Q: What does r2SCAN, from the Fermi surface give for ScGe in Cmcm?
A: The ⟨ωp⟩ is 4.01 eV.

Task: estimate the r2SCAN, from the Fermi surface result for ZrNiSi in Pnma.
Answer: ⟨ωp⟩ 1.19 eV

Q: What does r2SCAN, from the Fermi surface give for Fe2CeGeC in Cmcm?
A: The ⟨ωp⟩ is 0.65 eV.

Q: What does r2SCAN, from the Fermi surface give for Ti2Ge in P6_3/mmc?
A: The ⟨ωp⟩ is 0.65 eV.

Task: estimate the r2SCAN, from the Fermi surface result for SnMo3Nb3Ge in R3.
Answer: ⟨ωp⟩ 2.93 eV

Q: What does r2SCAN, from the Fermi surface give for HfTe2 in P-3m1?
A: The ⟨ωp⟩ is 1.79 eV.

Q: What does r2SCAN, from the Fermi surface give for Zr4ScN4 in I4/m?
A: The ⟨ωp⟩ is 3.99 eV.

Q: What does r2SCAN, from the Fermi surface give for ZnRh2W in Fm-3m?
A: The ⟨ωp⟩ is 3.79 eV.

Task: estimate the r2SCAN, from the Fermi surface result for Ni2MgY6 in Immm.
Answer: ⟨ωp⟩ 1.58 eV

Q: What does r2SCAN+rVV10, from the Fermi surface give for Sn2TlSe3 in Immm?
A: The ⟨ωp⟩ is 4.19 eV.

Q: What does r2SCAN, from the Fermi surface give for Hf3GeC2 in P6_3/mmc?
A: The ⟨ωp⟩ is 4.93 eV.

Q: What does r2SCAN, from the Fermi surface give for Ta3Li4TeO12 in P1?
A: The ⟨ωp⟩ is 1.80 eV.

Q: What does r2SCAN, from the Fermi surface give for Zr2As3Se in P4mm?
A: The ⟨ωp⟩ is 4.79 eV.

Task: estimate the r2SCAN, from the Fermi surface result for SbTe in P-3m1.
Answer: ⟨ωp⟩ 0.45 eV

Q: What does r2SCAN+rVV10, from the Fermi surface give for ZrLiS2 in R-3m?
A: The ⟨ωp⟩ is 4.34 eV.

Q: What does r2SCAN+rVV10, from the Fermi surface give for Nb2Se3 in P2_1/m?
A: The ⟨ωp⟩ is 1.81 eV.